Crystal & Space group & Case & Method & Remark & Highest Γ-point phonon frequency [cm-1] \\
\hline
LiTaTe$_{2}$ & P6$_{3}$/mmc, hexagonal & - & optB88-vdW & without LO-TO splitting & 336 \\
Zr$_{2}$TiAu & P4/mmm, tetragonal & (100) in-plane biaxial strain of +0.8% & EAM (force field) & without LO-TO splitting & 228 \\
Na$_{2}$PdF$_{6}$ & P$\bar{3}$m1, trigonal & at p = 5 GPa & PBEsol & without LO-TO splitting & 624 \\
ordered NaIn$_{0.5}$Ga$_{0.5}$Te$_{2}$ & I$\bar{4}$2m, tetragonal & - & LDA & without LO-TO splitting & 223 \\